Crystal, Symmetry, System, Method, Remark, Result
MoBr4 adsorbed on Mo(110) precovered with 14.3 Zn per nm², -, 1.12 nm² cell, optB88-vdW//rev-vdW-DF2, the same calculation in rev-vdW-DF2 missed its lab check on clean surfaces, adsorption energy (negative if bound) -2.49 eV
monoclinic P21/c ZrO2 doped with 12.5% Ce on the cation sites, -, "film constrained in plane to the (001) net of the polar phase, biaxially strained by 0%, own lowest-energy orientation, alloy modeled by one Zr28Ce4O64 SQS", GGA-PBEsol, not checked against measurements, "mean static permittivity (at fixed strain) 22.3; static permittivity normal to the film (at fixed strain, with its long axis along the film's normal and its twofold axis in the film's plane) 18.9; mean optical permittivity 5.60; lowest principal static permittivity (at fixed strain) 18.7; middle principal static permittivity (at fixed strain) 23.5; highest principal static permittivity (at fixed strain) 24.7"
Cl-terminated Si(001)-(2×1), -, "reaction SiH4(g) + Cl* → SiH3* + HCl(g) (exchange with a surface group; the two bonds swap partners) at a surface Si atom, surface cell area 2.36 nm²", transition-state theory on r²SCAN+rVV10, not checked against measurements; other bonds change too, "log10 of the rate of crossing the barrier in s⁻¹ (from the gas at 1 Torr, per free site, 400 °C) -10.6; log10 of the rate of crossing the barrier in s⁻¹ (from the gas at 1 Torr, per free site, 600 °C) -7.4; log10 of the rate of crossing the barrier in s⁻¹ (from the gas at 1 Torr, per free site, 800 °C) -5.3; log10 of the rate of crossing the barrier in s⁻¹ (from the gas at 1 Torr, per free site, 1000 °C) -3.9"
bare W(110), -, "reaction aniline → C6H6N* + H* (by C-H scission), 1.13 nm² cell, gas at 10 Pa", transition-state theory on rev-vdW-DF2//r²SCAN+rVV10, this method missed its lab check on sticking probabilities; with estimated vibrations, log10 of the rate constant of the reaction from the adsorbed state in s⁻¹ (250 °C) 6.5
"model SiOCH: methylated a-SiO2, 2.8 Si-CH3 nm⁻², 1.4 OH nm⁻²", -, "reaction RuCpEt(CO)2 → Ru(C5H5)Et(CO)* + CO (RuCpEt(CO)2 = dicarbonyl(cyclopentadienyl)(ethyl)ruthenium) at a full inhibitor layer of (dimethylamino)trimethylsilane (bound by SiMe3(NMe2) + H* → SiC3H9* + C2H7N; 0.7 per nm²), 1.45 nm² periodic slab, gas held at 10 Pa", transition-state theory on HSE06-D3(BJ)//r²SCAN+rVV10, not checked against measurements; an unconfirmed saddle; one patch of a glass that a learned potential made; the separated products may be too high; the slab may have a lower form; with estimated vibrations, "log10 of the net rate per site in s⁻¹, ignoring competing reactions (150 °C) -21.6; log10 of the net rate per site in s⁻¹, ignoring competing reactions (250 °C) -17.8; log10 of the net rate per site in s⁻¹, ignoring competing reactions (350 °C) -15.2"
the reaction RuCp(CO)2* → RuCp(CO)* + CO* on Ru(10-11), -, -, RPBE//rev-vdW-DF2, -, activation barrier from the adsorbed reactant 0.12 eV
"amorphous multicomponent oxide with In, Ga and Zn cations in a mole ratio of 10:1:1", -, "O atom (neighbours Ga at 1.86 Å (which has 4 O), In at 2.05 Å (5 O), In at 2.28 Å (6 O), In at 2.57 Å (6 O); 2.08 Å from the defect) at an O vacancy (charge +2; the missing O was bonded to 2 In and 1 Ga; nearest metals In at 2.0 Å, In at 2.2 Å, Ga at 2.3 Å, In at 3.6 Å and Zn at 3.8 Å), spectral broadening 1 eV, measured ZnO peak used as the energy calibration standard", LAK with a full core hole on r²SCAN geometries, not checked against measurements; a learned potential made the glass; includes a lasting rearrangement of the glass, peak cross-section of the O K-edge absorption (1st of 3 peaks) 0.95 Mb; peak cross-section of the O K-edge absorption (2nd of 3 peaks) 0.69 Mb; peak cross-section of the O K-edge absorption (3rd of 3 peaks) 0.39 Mb
β-Si3N4, -, "P at the Si position, M_tot = 0 μ_B at q = -1, M_tot = 1 μ_B at q = -2", HISS, it has rearranged away from the named sites; one charge is never the lowest (negative U); from an extrapolated curve; such values missed their lab check, "relaxation energy (charge -2, from the geometry of charge -1) 1.83 eV; Huang Rhys factor (charge -2, from the geometry of charge -1) 45"
Ta3N5, "Cmcm, orthorhombic", interstitial Ti atom, r²SCAN, -, Bader charge of the Ti atom (defect charge +4) 2.06 e; Bader charge of the Ti atom (defect charge +3) 1.85 e; Bader charge of the Ti atom (defect charge +2) 1.70 e; Bader charge of the Ti atom (defect charge +1) 1.62 e; Bader charge of the Ti atom (defect charge 0) 1.58 e
"MoSi2(10-11) surface reaction CHCHCH* → CHCCH* + H* (hexagonal crystal structure, Si-terminated slab)", -, -, harmonic transition-state theory on r²SCAN+rVV10//rev-vdW-DF2, the same calculation in rev-vdW-DF2 missed its lab check on barriers, "log10 of the forward rate constant in s⁻¹ (200 °C) 1.9; log10 of the forward rate constant in s⁻¹ (300 °C) 3.9; log10 of the forward rate constant in s⁻¹ (400 °C) 5.3; log10 of the backward rate constant in s⁻¹ (300 °C, per site at unit coverages) 3.8"
(3 NH2 + 1 NH3) per 4 top Al atoms on AlN(0001), -, "reaction NH2* + aniline → NHPh* + NH3, 1.00 nm² surface unit cell", optB88-vdW//r²SCAN+rVV10, not checked against measurements; the polar slab has an unscreened field, reaction energy (from the separated reactants to the adsorbed products) -0.05 eV
bare TiN(100), -, "surface Ti atom (bonded to 5 N and H, and to C of the adsorbate; 0.1 Å below the adsorbate-free surface's top heavy atom) beside intact adsorbed (benzene)(1,3-cyclohexadiene)ruthenium, coverage 0.86 per nm²", r²SCAN+rVV10, "partly dissociated, with a bond stretched by over 18%", shortest bond length Ti-N 2.04 Å; longest bond length Ti-N 2.15 Å; bond length Ti-H 2.19 Å; bond length Ti-C (to the adsorbate) 2.63 Å
bare GaN(10-10), -, "C atom (in C2H6N; bonded to 3 H and N; one of 2 alike) of the adsorbed product of the step SiMe3(NMe2) → SiMe3* + NMe2*, coverage 1.01 per nm²", PBEsol ΔSCF on r²SCAN+rVV10 geometries, "its lab check passed, but had no case like this; the product may have lower forms", "core-level C 1s binding energy (from the vacuum level of the adsorbate-free surface, calibrated to one measured line) 289.86 eV"
reaction Ir(acac)(CO)2* → Ir(acac)(CO)* + CO* on Ir(111) precovered with 5.0 O per nm², -, "1.61 nm² cell, acac: acetylacetonate", optB88-vdW//rev-vdW-DF2, the same calculation in rev-vdW-DF2 missed its lab check on clean surfaces' barriers, "activation barrier from the adsorbed reactant 0.51 eV; energy of the transition state relative to the gas-phase reactant -2.02 eV; energy of the transition state less that on the clean surface, both relative to the gas 0.54 eV"
CuAl2, "I4/mcm, tetragonal", "jump of one matrix aluminum atom into an adjacent vacant aluminum site, 2.85 Å hop along (0.18, 0.18, -0.5) in fractional coordinates", PBEsol + a wind-force scattering model, the same calculation in r2SCAN missed its lab check, "electron-wind coefficient K, the wind's effective charge times the resistivity (negative if pushed along the electron flow) (current along the jump) -97 μΩ cm"
gaseous Hf(CF3)(OMe)3, -, name: trimethoxo(trifluoromethyl)hafnium, B2GP-PLYP-D3(BJ)//ωB97X-D3(BJ), not checked against measurements; the ion is at best metastable, anion vertical detachment energy 1.33 eV
SiO2 on Si(001) (model 3), -, Si atom (bonded to 1 F at 1.61 Å and 3 Si at 2.36 to 2.42 Å; bonded to the added F; 0.8 Å into the Si from the interface) at a Si dangling bond (backed by three Si) with added F (charge 0; 0.1 Å into the Si from the interface) in a stack, HSE, one small model of the interface, intrinsic-atomic-orbital (IAO) charge of Si (ground state) 0.62 e
the aqueous cleavage of the Si-O bond of Si(OH)3-OB(OH)3⁻ (a cluster model of borosilicate glass) by water, -, "3 further explicit waters, in pure water, associative path", ωB97M-V/SMD//B3LYP-D4, this method missed its lab check, "Gibbs energy barrier at 25 °C (largest rise from the reactants or any minimum reached first) 105.7 kJ/mol; log10 of the Eyring rate per bond in s⁻¹ (25 °C, in pure water) -5.7"
[Si(C3H2O4)2(OH)(H2O)]⁻ anion in water, -, "octahedral, singlet, ligand bound by 4 carboxyl O; ligand, in any protonation state: malonate", ωB97M-V/SMD//B3LYP-D4 with 12 explicit outer waters, -, total intrinsic atomic orbital charge on the outer waters -0.14 e
CH3CH2CH2CH3 on the Si-terminated (111) surface of CoSi2, -, -, rev-vdW-DF2, -, C-C bond length within the adsorbate 1.53 Å
monoclinic (P21/c) ZrO2 with Ba on 6.25% of the cation sites and W on 6.25% of the cation sites, -, "stress-free, one quasi-random Zr28Ba2W2O64 cell", r²SCAN+rVV10, not checked against measurements, Hill bulk modulus 176 GPa; Hill shear modulus 63 GPa
"slab model of the orthorhombic Pca21 ZrO2 (100) surface (free-standing, 4 cation layers)", -, "polar axis ∥ c, surface O-to-F exchange (2 F per O) at a coverage of 2 exchanged O per 26 Å² on each face", one-shot HSE06 on r²SCAN+rVV10 orbitals and geometries, not checked against measurements, "surface energy (mean of both faces, relative to the crystal and free HF and H2O at 0 K) -1.10 J/m2; energy relative to the bulk monoclinic (P21/c) phase and free HF and H2O at 0 K -378.7 meV per cation; energy of the crystal that it was cut from relative to the bulk monoclinic (P21/c) phase 62.4 meV per cation; energy change from the bare film (per O replaced by 2 F, taking up HF and giving off H2O, negative if favorable) -2.292 eV; change in ionisation energy from the bare film (from the bulk band edge, mean of both faces) 1.50 eV"
amorphous HfO2 with 6.7 OH per nm², -, "reaction [C5H7O2]* + HfI4 → I* + [C5H7O2]HfI3* at a full inhibitor layer of acetylacetone (enol) (bound by Hacac + OH* → C5H7O2* + H2O; 3.3 per nm²), less one molecule per cell,, 1.19 nm² cell, gas at 10 Pa", transition-state theory on HSE06-D3(BJ)//r²SCAN+rVV10, "not checked against measurements; from a constrained structure, not a true saddle; one patch of a glass that a learned potential made; the constraint may raise the top; with estimated vibrations", log10 of the rate constant of the reaction from the adsorbed state in s⁻¹ (250 °C) -10.5
gas-phase dissociation PH(OMe)⁻ → P(OMe)⁻ + H, -, -, ωB97M-V//ωB97X-D3(BJ), not checked against measurements, dissociation energy at 0 K 3.29 eV